First-principles data

formula & system & functional & remark & ΔBE(O 1s) relative to the O mean in the defect-free film [eV] \\
\hline
amorphous Ga-Zn mixed oxide with a molar Ga-to-Zn ratio of 1:2 & O atom (neighbours Ga at 1.86 Å (which has 4 O), Ga at 1.88 Å (4 O), Zn at 2.11 Å (4 O); 2.46 Å from the defect) at interstitial H (charge -1; as H on metal; nearest metals Zn at 1.6 Å, Zn at 1.8 Å, Ga at 2.8 Å, Ga at 2.9 Å and Ga at 3.1 Å) & HSE06 ΔSCF on r2SCAN geometries & not checked against measurements; a learned potential made the glass; usually not the lowest form at this charge; without the cell's charged background, about 0.2 eV higher per unit of positive charge & -0.11 \\
amorphous In-Ga-Zn oxide (In:Ga:Zn = 5:1:6) & O atom (of a hydroxyl; neighbours Zn at 2.14 Å (which has 4 O), In at 2.20 Å (6 O), In at 2.40 Å (6 O); H at 1.002 Å; 1.0 Å from the defect) at interstitial H (charge -1; as a hydroxyl; nearest metals In at 2.2 Å, Zn at 2.4 Å, Zn at 2.5 Å, In at 2.5 Å and In at 2.9 Å) & LAK ΔSCF on r2SCAN geometries & a learned potential made the glass; metals trap two of the electrons, and in HSE06 such forms are almost never as stable as charge +1; includes a lasting rearrangement of the glass; without the cell's charged background, about 0.2 eV higher per unit of positive charge & 1.37 \\